Cs4AgI3 (space group Cmmm), Se substituting for I (site 2 of 2), 1 in 12 | r2SCAN+D4 (remark: doubtful: it includes the strain energy of another functional's geometry) | substitution energy 2.51 eV
MnFe2Pt8 intermetallic (space group C2/m) | r2SCAN+rVV10 | density of states within about 0.4 eV of the Fermi level 0.697 states/eV per atom | spin polarisation near the Fermi level -18.69 % | largest spin moment on one atom 4.142 μB